Q: What does RPBE//rev-vdW-DF2 give for the reaction Ru(dmbd)(CO)3* + O* → Ru(dmbd)(CO)2* + CO2* on Ru(10-15) (dmbd: 2,3-dimethylbutadiene) (remark: the barrier may be far too high, as the path may not begin at the reactant's lowest pose; only an estimate, as no saddle converged)?
A: The activation energy relative to the separately adsorbed reactants is 1.35 eV.

Q: What does DFT-PBEsol give for a single Mo adatom at a close-packed step of V(110) (remark: the same calculation in r2SCAN+rVV10 missed its lab check on metal adatoms; the adatom is metastable, as it's lower once it enters or rearranges the surface)?
A: The E_ad at the lower side of the step edge (isolated-atom reference, negative = stable) is -6.806 eV.